Computed values

Within PBE+U, GdOsB2 in Pnma is found to have a length of lattice vector a of 5.956 angstrom, a lattice parameter b of 5.357 angstrom and a unit-cell parameter c of 6.428 angstrom. Within PET-OMAD-S (machine-learned potential), a 2D slab of BiI₃ is found to have a minimum optical phonon frequency ω_min at the Γ point (imaginary modes negative) of 22.34 cm⁻¹. InAlPBi in R3m, no. 160 (-3% isotropic strain within the (0001) plane) was studied in DFT-PBEsol, where its strain energy per atom equals 18.95 meV/atom and its half-trace of the in-plane stress tensor (compression negative) equals -3.663 GPa. Ge6SSe3Te2 in C2/m (at 3 GPa) was studied in DFT-PBEsol, where its atomic volume equals 21 Å³/atom. Within vdW-DF, ordered Ta₀.₅Nb₂.₅Mo₃Al₂ in C2, no. 5 (-1.2% isotropic strain within the (001) plane) (remark: doubtful) is found to have an electronic density of states near the Fermi level (within about 0.4 eV) of 0.846 states/eV per atom. Within revTPSS, YSc₂In₃N₆ in C2/m, no. 12 (+0.5% isotropic strain within the (010) plane) is found to have a computed minimum direct band gap of 2.058 eV. Within DFT-PBEsol, BaH₂ in Fm3̄m, no. 225 is found to have a computed minimum direct band gap of 1.716 eV. Measurements on Ta2O5 (rhombic) find a density of 8.2 g/cm³. Ta₂O₅ in Cmmm, no. 65 was studied in DFT-r2SCAN, where its length of lattice vector a equals 3.845 angstrom, its lattice parameter b equals 13.06 angstrom, its unit-cell parameter c equals 3.865 angstrom, its ρ equals 7.564 g/cc and its mean NN distance equals 1.936 angstrom.